{"compound": "diindium trioxide (001)", "space_group": "C2/m, no. 12", "system": "thickness t = 6.6 Å", "method": "DFT-LDA", "remark": "doubtful: it includes the strain energy of another functional's geometry", "surface energy per unit area [J/m2]": 1.04}
{"compound": "AgPd₂V", "space_group": "P4/mmm, no. 123", "system": "Cu replacing Pd, 1 out of 16", "method": "HSE06 hybrid DFT", "density of electronic states g(E) within roughly 0.4 eV on either side of the Fermi level [states/eV per atom]": 0.588}
{"compound": "Bi2Pd", "space_group": "Fm-3m", "system": "Sb substituting for Bi, 1 in 16", "method": "r2SCAN meta-GGA", "density of electronic states g(E) within roughly 0.4 eV on either side of the Fermi level [states/eV per atom]": 0.369}
{"compound": "Mg₅Y (101)", "space_group": "P4/mmm, no. 123", "system": "thickness t = 16.7 Å", "method": "PET-MAD-S 1.6 (machine-learned potential)", "surface energy per unit area [J/m2]": 0.91}
{"compound": "In4Ga2AlAs7", "space_group": "R3m", "system": "neutral Al-on-Ga antisite (site 1 of 2), 56-atom cell", "method": "r2SCAN meta-GGA", "average displacement of first-nearest-neighbor atoms away from the defect site [Å]": -0.004, "maximum displacement of a host atom from its unrelaxed position [Å]": 0.004}
{"compound": "TlGaF6", "space_group": "R-3", "system": "neutral Ga vacancy, 32-atom cell, from the pure elements", "method": "r2SCAN meta-GGA", "ΔE_f [eV]": 14.28}
{"compound": "Ga₂PtZr₂ (100)", "space_group": "P4/mbm, no. 127", "system": "thickness t = 6.5 Å", "method": "HISS", "remark": "doubtful: it includes the strain energy of another functional's geometry", "surface energy per unit area [J/m2]": 2.22}
{"compound": "Zr5TiN6", "space_group": "P-3m1", "system": "neutral O interstitial, 36-atom cell", "method": "HSE06 hybrid DFT", "density of electronic states g(E) within roughly 0.4 eV on either side of the Fermi level [states/eV per atom]": 0.264}
{"compound": "PtS₄Se₂Ta₂", "system": "Cl replacing Se in a sheet, 1 out of 10", "method": "GAM", "density of electronic states g(E) within roughly 0.4 eV on either side of the Fermi level [states/eV per atom]": 0.145}
{"compound": "Cu₃Sr", "space_group": "C2/m, no. 12", "system": "neutral missing Cu atom (site 4 of 4), 36-site supercell, μ_Sr at the Sr-rich limit", "method": "BEEF-vdW", "remark": "doubtful: it includes the strain energy of another functional's geometry", "ΔE_f [eV]": 0.74}
{"compound": "Pt₈Sb", "space_group": "C2/m, no. 12", "method": "DFT-LDA", "density of electronic states g(E) within roughly 0.4 eV on either side of the Fermi level [states/eV per atom]": 0.965}
{"compound": "Al₂S₂Se₂Sr", "space_group": "Cccm, no. 66", "method": "DFT (PBEsol)", "formation energy from the elements [eV/atom]": -1.36}
{"compound": "B₂CU", "space_group": "R3̄m, no. 166", "system": "N replacing C, 1 out of 6", "method": "BEEF-vdW", "density of electronic states g(E) within roughly 0.4 eV on either side of the Fermi level [states/eV per atom]": 0.864, "near-E_F spin polarization [%]": 38.10, "M_tot per cell [μB]": 10.63, "largest on-site spin moment [μB]": 1.905}
{"compound": "Hf2CuGe2", "space_group": "C2/m", "system": "(010) surface, 7.6 Å film", "method": "DFT (PBEsol)", "surface energy per unit area [J/m2]": 2.14}
{"compound": "GeNi₂Si", "space_group": "P2₁, no. 4", "method": "DFT (PBEsol)", "average volume per atom [Å³ per atom]": 11.9}
{"compound": "LaZnAl", "space_group": "C2/m", "system": "(110) surface, 15.8 Å film", "method": "PET-OMat-S (machine-learned potential)", "surface energy per unit area [J/m2]": 1.18}